Relaxed structures from a DFT study of the reaction SiH4* → SiH3* + H* on Si-terminated Mo3Si(110) precovered with 17.7 F per nm²

They can include metastable forms and reference structures, such as a clean host or a free molecule. Learned potentials proposed many of the starting structures, and made any amorphous part.

A slab (F24Mo48Si24), relaxed in rev-vdW-DF2 with the first 32 atoms held:
96
Lattice="11.9807 0 0 -3.9936 11.2955 0 0 0 25" pbc="T T F"
Si 5.99 0 6
Si 9.984 1.412 6
Si 1.997 2.824 6
Si 5.99 4.236 6
Si -1.997 5.648 6
Si 1.997 7.06 6
Si 5.99 8.472 6
Si -1.997 9.884 6
Mo 0.499 0.706 6.865
Mo 3.494 0.706 6.865
Mo -0.499 3.53 6.865
Mo 8.486 3.53 6.865
Mo 4.493 6.354 6.865
Mo 7.488 6.354 6.865
Mo 0.499 9.178 6.865
Mo 3.494 9.178 6.865
Mo 7.987 0.706 7.729
Mo 5.99 2.118 7.729
Mo 3.994 3.53 7.729
Mo 1.997 4.942 7.729
Mo 0 6.354 7.729
Mo -1.997 7.766 7.729
Mo 7.987 9.178 7.729
Mo 5.99 10.589 7.729
Mo 1.498 2.118 8.594
Mo 10.483 2.118 8.594
Mo 6.489 4.942 8.594
Mo 9.485 4.942 8.594
Mo 2.496 7.766 8.594
Mo 5.491 7.766 8.594
Mo -1.498 10.589 8.594
Mo 1.498 10.589 8.594
Si 4.019 1.424 9.416
Si 7.955 2.817 9.419
Si 0.025 4.227 9.421
Si 4.01 5.622 9.442
Si 8.001 7.054 9.432
Si 0.003 8.485 9.433
Si 3.97 9.911 9.415
Si 7.977 11.278 9.41
Mo 1.492 6.312 10.313
Mo 9.435 0.622 10.385
Mo 6.516 0.768 10.414
Mo 5.435 3.491 10.421
Mo 2.506 3.579 10.356
Mo -1.454 6.428 10.359
Mo -2.501 9.12 10.393
Mo 6.572 9.238 10.386
Mo 1.983 0.745 11.03
Mo 9.992 3.51 10.968
Mo 4.016 7.788 10.998
Mo -0.076 2.061 11.146
Mo 6.008 6.467 11.137
Mo -0.021 10.594 11.138
Mo 8.013 4.933 11.192
Mo 1.968 9.096 11.219
Mo 4.38 10.38 11.947
Mo 4.292 1.992 11.986
Mo 7.657 2.287 11.975
Mo 0.552 4.836 11.993
Mo 3.459 5.09 11.998
Mo 8.45 7.616 11.996
Mo -0.31 7.771 12.017
Mo 7.667 10.706 11.985
Si 1.777 2.722 12.901
Si 1.715 11.002 13.092
Si 6.428 4.749 13.221
Si 5.892 7.882 13.278
Si -1.309 10.332 13.291
Si 9.281 5.064 13.379
F 0.382 6.403 13.41
Si 10.744 1.806 13.484
F -1.085 4.596 13.455
F 9.048 1.769 13.615
F 5.593 9.542 13.575
F -2.967 10.094 13.611
F 7.323 0.016 13.651
F 5.259 1.233 13.745
F 3.339 2.859 13.707
F 4.819 4.75 13.716
F 2.897 6.49 13.693
F 6.73 3.189 13.813
F 9.513 6.649 13.842
Si 2.209 8.035 13.773
F 7.476 8.124 13.879
F -0.961 8.796 13.91
F 10.979 0.224 13.97
F 1.232 2.049 14.283
F 3.406 8.862 14.447
F 6.941 5.554 14.522
F 1.283 10.261 14.469
F 5.263 7.326 14.628
F -1.079 11.262 14.569
F 8.978 4.324 14.76
F 10.921 2.522 14.893
F 1.3 7.823 15.069
